Ag₆Zn₅In (space group Cmmm, no. 65) was studied in r2SCAN meta-GGA, where its interband ε2 (0.5 eV) equals 55, its interband ε2 (0.75 eV) equals 20, its interband ε2 (1 eV) equals 8.2, its interband ε2 (1.25 eV) equals 6.0, its interband ε2 (1.5 eV) equals 13 and its interband ε2 (2 eV) equals 14.